Computed values

formula & space group & case & functional & remark & result \\
\hline
elementary step BH$_{3}$(ad) → BH$_{2}$(ad) + H(ad) on acac-modified Mo(321) (ligand density 1.8 nm⁻²) & - & 1.67 nm² cell, acac: acetylacetonate & harmonic transition-state theory on rev-vdW-DF2 & this method missed its lab check on clean surfaces' barriers; the layer has a lower arrangement that the search missed & decadic logarithm of the forward rate coefficient in s⁻¹ at 200 °C 13.0; decadic logarithm of the forward rate coefficient in s⁻¹ at 300 °C 13.1; decadic logarithm of the forward rate coefficient in s⁻¹ at 400 °C 13.1; log10 of the reverse reaction rate per site in s⁻¹ at unit coverages and 300 °C 6.6 \\
AlN(10-10) surface with each top-layer Al capped by one NH$_{2}$ and each top-layer N by one H & - & band of the torsion of NH2 bonded to Al (mixed with the wag of NH2 bonded to Al; rock of NH2 bonded to Al; one mode per cell) at the reacting site before the step N-H* + MoO2Cl2 → N-MoO2Cl* + HCl, cell area 0.9 nm² & r2SCAN+rVV10 & less sure, as it couples to atoms that were held & wave number (harmonic) 622 cm^-1; vibrational wavenumber in the harmonic approximation with hydrogen exchanged for deuterium 481 cm^-1 \\
ordered Hf$_{0.5}$Zr$_{0.5}$O$_{2}$ & Pc & La$_{Zr}$–Sr$_{Hf}$ complex, ordered phase of the alloy, minimum-energy defect configuration at each q & HSE06 & not checked against measurements & relaxation volume for q = -1, E$_{F}$ at the VBM 28.6 Å³; V$_{rel}$ (q = -1, E$_{F}$ = CBM) 26.9 Å³; biaxial strain coefficient of the formation energy ((001) plane, tensile strain positive) in charge state -1, Fermi energy at the valence-band maximum -473 meV/%; strain derivative of the defect formation energy under uniaxial tension along [100], charge state -1, Fermi level at the VBM -76 meV/% \\
single Sb adatom at a type-A step edge (square microfacet) of Hf(0001) & - & - & RPBE & not checked against measurements; the slab's magnetism may be an artefact & adatom adsorption energy at the lower step edge, referenced to the isolated atom (negative if bound) -4.421 eV \\
TiN/o-Hf$_{0.5}$Zr$_{0.5}$O$_{2}$/TiN stack in short circuit ((001)-oriented Pca2_1 film, N-terminated (111) electrodes) & - & 8 cation planes thick, ordered alloy, rock-salt TiN strained to fit the film, abrupt single-domain model, polarization counted from cubic fluorite, with 1/2 O added and 1/2 H added for each outermost cation at its top interface, polarized toward the top interface, at the interface that the polarization points toward & r2SCAN+rVV10 & not checked against measurements; an electrode reconstructed & interfacial separation (outermost film cations to first electrode plane) 3.59 Å; out-of-plane buckling of the electrode's atomic layer adjacent to the film 0.34 Å; net Bader charge on the half of the electrode adjacent to the interface 0.67 e/nm²; average net charge on the film's outermost hydrogen atoms from Bader analysis 0.45 e; average net charge on the film's outermost oxygen atoms from Bader analysis -1.28 e; maximum H–cation rumpling at the film's termination (positive for H outward) 3.18 Å \\
substitutional Hf_Si near the interface of HfO$_{2}$ with an Si(001) substrate & - & 2.7 Å into the Si from interface 2, the lower (001) face of Si against HfO2, at a site bonded to 4 Si, Fermi level at the VBM of Si, against hcp Hf and Si & HSE06 & one site in one model; not converged with the cell's size; a hybrid's energy for a metal is a doubtful reference; not checked against measurements & E$_{f}$ (q = +1) 2.13 eV; E$_{f}$ (q = 0) 2.06 eV \\
single Cr adatom at a type-A step edge (square microfacet) of Au(111) & - & - & transition-state theory on PBEsol with r2SCAN+rVV10's prefactor & the same calculation in r2SCAN+rVV10 missed its lab check on barriers & k$_{hop}$,down per path (T = 25 °C) 65000 s⁻¹; k$_{hop}$,down per path (T = 100 °C) 2.1e+06 s⁻¹; k$_{hop}$,down per path (T = 250 °C) 1.2e+08 s⁻¹; k$_{hop}$,down per path (T = 400 °C) 1e+09 s⁻¹ \\
rocksalt magnesium oxide & - & N$_{O}$–Na$_{Mg}$ complex, charge 0, spin 1, about C2v symmetry, nucleus: O with 5 Mg at 2.02 to 2.12 Å and 1 Na at 2.22 Å, 3.08 Å from the atom with the most spin, mean of 4 alike & HSE06 & - & p contribution to the site's PAW-sphere spin magnetisation 0.020 electrons \\